{"compound": "clean Cu(111)", "system": "reaction acetone → C3H5O* + H* (by C-H scission), 0.88 nm² cell, gas at 10 Pa", "method": "transition-state theory on r²SCAN+rVV10", "remark": "this method missed its lab check on sticking probabilities", "Arrhenius activation energy of the reaction from the adsorbed state (250 °C) [eV]": 0.72, "log10 of the prefactor of the reaction from the adsorbed state in s⁻¹ (250 °C)": 11.4, "log10 of the rate constant of the reaction from the adsorbed state in s⁻¹ (250 °C)": 4.5, "log10 of the reverse rate constant in s⁻¹ (250 °C)": 5.5, "log10 of the reaction probability per collision (250 °C)": -6.2}
{"compound": "CH2NH* on Rh(111)", "method": "r²SCAN+rVV10//rev-vdW-DF2", "remark": "the same calculation in rev-vdW-DF2 missed its lab check on binding energies; the slab's lower magnetic state isn't used", "harmonic free energy of adsorption at 10 Pa (200 °C) [eV]": -0.62, "harmonic free energy of adsorption at 10 Pa (300 °C) [eV]": -0.35, "harmonic free energy of adsorption at 10 Pa (400 °C) [eV]": -0.08}
{"compound": "Si(100)-(2×1), with one OH and one H on each dimer, and every OH on the same side of the row", "system": "inhibitor layer of butanethiol (bound by BuSH + OH* → C4H9S* + H2O), 1.18 nm² cell", "method": "rev-vdW-DF2//r²SCAN+rVV10", "remark": "r2SCAN+rVV10 missed its lab check on layers' densities and losses; this layer may not form", "reaction energy per added molecule (from 0 to 0.8 per nm²) [eV]": -0.25, "reaction energy per added molecule (from 0.8 to 1.7 per nm²) [eV]": -0.26, "reaction energy per added molecule (from 1.7 to 2.5 per nm²) [eV]": -0.12, "reaction energy per added molecule (from 2.5 to 3.4 per nm²) [eV]": -0.14}
{"compound": "trigonal SiO2", "space_group": "P3121", "system": "α-quartz structure, in tension along [0001], other stresses relaxed", "method": "RPBE", "true tensile stress (at 41.1% tensile strain) [GPa]": 65.8, "true tensile stress (at 42.5% tensile strain) [GPa]": 64.1, "true tensile stress (at 43.8% tensile strain) [GPa]": 60.1, "true tensile stress (at 45% tensile strain) [GPa]": 56.3, "true tensile stress (at 46.2% tensile strain) [GPa]": 52.5}
{"compound": "elementary step CH3CCH2* + * → CH3CCH* + H* on Mo(110)", "method": "RPBE//rev-vdW-DF2", "remark": "no saddle, as the path falls straight to the products; the top lies below the separated reactants or products", "energy of the proposed path's top above the adsorbed reactant [eV]": -0.08}
{"compound": "clean TiN(100)", "system": "reaction Mo(C6H6)2 → C12H11Mo* + H* (by C-H scission, on the surface's metal atoms) at a full inhibitor layer of aniline (bound by aniline → C6H6N* + ½ H2; 4.5 per nm²), less one molecule per cell,, 1.78 nm² cell", "method": "r²SCAN+rVV10", "remark": "other bonds change too", "reacting C-H distance at the transition state [Å]": 1.51, "reacting H-Ti distance at the transition state [Å]": 2.58, "reacting C-Ti distance at the transition state [Å]": 2.36}
{"compound": "hexagonal Ru", "space_group": "P63/mmc", "system": "open [1-100] step on the (0001) surface, unreconstructed, one layer high, from the vicinal (11-28) surface with terraces 5.4 Å wide, mean of two alternating steps, mean over the Ru atoms with 10 neighbours within 3.15 Å", "method": "PBEsol", "outward displacement from the bulk site (normal to the vicinal surface) [Å]": 0.01, "mean change in its bond lengths from the bulk [%]": -0.3, "centre of its occupied d states (relative to the Fermi level) [eV]": -2.90}
{"compound": "Ru substituting for one Sc atom at a depth of 2.6 Å in Sc-terminated ScSi(010)", "system": "axes c < a < b", "method": "r²SCAN+rVV10 on rescaled rev-vdW-DF2 geometries", "remark": "the same calculation in rev-vdW-DF2 missed its lab check on pure metals", "substitution energy (Ru taken from solid Ru, Sc returned to solid Sc) [eV]": 2.16}
{"compound": "gas-phase abstraction Ni(acac)2 + Cl → Ni(CH3C(O)CHC(CH2)O)(acac) + HCl", "system": "acac: acetylacetonate", "method": "ωB97M-V//ωB97X-D3(BJ)", "remark": "this method missed its lab check on activation energies; a ground state's spin is unsure", "activation enthalpy at 298 K (from separated reactants, quartet path) [kJ/mol]": -11.2}
{"compound": "O vacancy near the interface of a-Al2O3 on In2O3(001) in the bixbyite (Ia-3) structure", "system": "5.2 Å into the amorphous Al2O3 from interface 1, total charge 0, reaction: the O vacancy + H2 → 2 H on its cations", "method": "r²SCAN + harmonic transition-state theory", "remark": "one path at one site in one model; only H's modes are counted; no tunnelling; not checked against measurements", "kinetic isotope effect on the forward rate, hydrogen over deuterium (at 125 °C)": 1.9, "kinetic isotope effect on the forward rate, hydrogen over deuterium (at 400 °C)": 1.9, "kinetic isotope effect on the reverse rate, hydrogen over deuterium (at 125 °C)": 1.4, "kinetic isotope effect on the reverse rate, hydrogen over deuterium (at 400 °C)": 1.4}
{"compound": "gas-phase protolysis Rh(cod)Cp + N2H4 → Rh(NH2NH)(cod) + CpH", "system": "cod: 1,5-cyclooctadiene", "method": "ωB97X-D3(BJ)", "activation entropy at 298 K and 1 bar (from separated reactants, singlet path) [J/(mol K)]": -177.3, "zero-point contribution to the activation enthalpy (from separated reactants, singlet path) [kJ/mol]": -6.8}
{"compound": "reaction CpH* → (Cp)* + H* on Al-terminated θ-CuAl2(001)", "method": "harmonic transition-state theory on optB88-vdW//rev-vdW-DF2", "remark": "the same calculation in rev-vdW-DF2 missed its lab check on barriers", "log10 of the forward rate constant in s⁻¹ (200 °C)": 3.9, "log10 of the forward rate constant in s⁻¹ (300 °C)": 5.6, "log10 of the forward rate constant in s⁻¹ (400 °C)": 6.8, "log10 of the backward rate constant in s⁻¹ (300 °C, per site at unit coverages)": 6.3, "log10 of the reaction probability per collision from the gas (300 °C)": 0.0}